Simulation summary

compound, symmetry, case, method, remark, result
cubic Li₂NiIn, F-43m, -, r2SCAN, -, formation enthalpy -0.22 eV per atom
Cr3NAs, I4/mcm, -, PBEsol+DMFT, -, largest lasting magnetic moment of any d shell in the paramagnetic regime 0.786 Bohr magnetons; maximum short-time (τ = 0) d-shell moment 2.214 Bohr magnetons; quasiparticle mass enhancement 1.901
VSn3S8, R-3m, -, PBEsol, -, electronic density of states near the Fermi level (within about 0.4 eV) 0.417 states/eV per atom; spin polarization near the Fermi level 53.41 %; maximum spin magnetic moment on a single atom 0.830 Bohr magnetons
Mg₃Pt₇, -, "film, in (100) orientation,, approx. thickness: 14 Å, orientation: {110} (parent cubic basis), substitution: Zn for outermost Mg", HSE06, -, calculated E_gap 0.00 eV
tetragonal CeCo₂Ge₂, I4/mmm, "(1 0 0) facet, film thickness 4.0 Å", PBEsol+SOC, -, γ_surf 1.41 J/m2
trigonal La₃Te₂S, P-3m1, "(11-20) facet, film thickness 8.6 Å", LDA, -, E_vac − E_F 3.07 eV
Pt2Te, P63/mmc, "(0001) surface, 13.0 Å film", HSE06, doubtful: it includes the strain energy of another functional's geometry, γ_surf 1.83 J/m2
monoclinic Cs₃KAu₂P₂, Pm, "Au_K[0] defect, cell size N_atoms = 32", r²SCAN0, doubtful, calculated largest gap near E_F 1.006 eV
orthorhombic HfSnGe₂O₈, Cmmm, "(1 0 0) facet, film thickness 9.7 Å", HISS+SOC, -, calculated E_gap 3.26 eV
cubic HgTl, Pm-3m, "(1 1 0) facet, film thickness 13.3 Å", SG4, -, γ_surf 0.29 J/m2
rhombohedral SrCa₂MgAu₄, R-3m, "Ag_Mg defect, on 1 of 4 sublattice sites", AM05, -, electronic density of states near the Fermi level (within about 0.4 eV) 0.481 states/eV per atom
tetragonal NbPd, P4/mmm, "(1 1 0) facet, film thickness 7.9 Å", LDA, -, calculated E_gap 0.00 eV